Calculated properties

* one Mn atom on free-standing graphene with a divacancy whose 4 rim atoms are replaced by N and O in turn, where it lands: r²SCAN+rVV10 (remark: the spin state depends on the k-mesh) Hirshfeld atomic spin moment, Mn 4.52 μ_B, spin moment of the whole cell (N↑ − N↓) 5 μ_B
* Fe (Im3̄m), Mn_Fe at the 1/2⟨111⟩ screw dislocation, dislocation with b = 1/2⟨111⟩ lying along ⟨111⟩, defect–image distance 7.4 Å along the line: RPBE (remark: the guest's moment changes sign between sites or methods; functionals differ widely in iron) Hirshfeld μ(Mn), core site 2.87 μ_B